- ordered Hf0.25Ti0.75O2 (Cmmm, #65), +1% (001) biaxial strain: SevenNet-l3i5 (machine-learned potential) volume 11 Å³ per atom
- BiPd (P21/c): DFT (PBE) density 11.98 g/cm³, mean distance to the nearest neighbour 2.894 Å, lattice constant a 5.720 Å, lattice constant b 10.83 Å, lattice constant c 5.752 Å, β of the conventional cell 100.9 ° [measured: BiPd (sobolevskite, P63/mmc): density = 11.88 g/cm³ (X-ray density)]
- cupric chromite (Fd-3m, #227), -0.75% (111) biaxial strain: PET-OMat-S (machine-learned potential) energy relative to the unstrained cell 0.958 meV/atom, mean in-plane stress, positive in tension -1.657 GPa
- indium gallium phosphide (InGa2P3) (Imm2, #44), at a pressure of 8 GPa: DFT (PBEsol) lowest optical phonon at the zone centre (negative if imaginary) 64.30 cm⁻¹, mean electronic relative permittivity 10.32, long-wavelength refractive index (mean over directions) 3.212
- hafnium molybdenum titanium oxide (HfMoTi2O8) (Cmm2, #35): HSEsol largest spin moment on one atom 1.570 μB
- NiOCl, sheet: DFT (PBEsol) formation energy -0.7 eV per atom
- hafnium tungsten oxide (HfWO4) (Pc, #7), at a pressure of 4 GPa: CHGNet 0.3.0 (machine-learned potential) volume 12 Å³ per atom
- Bi6TeSe5 (P3m1, #156), -1.5% (0001) biaxial strain, out-of-plane dimension fixed: PBE+D3 calculated band gap 0.0 eV
- niobium tungsten hafnium oxide (Nb2WHfO8) (C2/m, #12): DFT (PBE) mean distance from the Hf site to its 6 nearest neighbours 2.113 Å
- ordered SnSe0.5Te0.5 (R-3m, #166): PET-OMat-S (machine-learned potential) volume 30 Å³ per atom
- K4SnP2 (R-3m): PET-OMat-S (machine-learned potential) volume 38 Å³ per atom
- Pt-Ag compound PtAg3 (Pm-3m, #221): DFT (PBE) mean Fermi velocity 8.431 10⁵ m/s, Drude plasma energy (mean over directions) 6.778 eV, resistivity times mean free path, ρλ (mean over directions) 10.62 10⁻¹⁶ Ω m²